Compound & Case & Functional & Remark & Stable charge across the gap of bixbyite In2O3 [e] \\
\hline
an O vacancy with added Cl near the interface of amorphous Al2O3 on bixbyite In2O3(001) & 7.3 Å into the bixbyite In2O3 from interface 1 & DFT (r2SCAN) & one site in one model; shallow levels aren't counted & 1 \\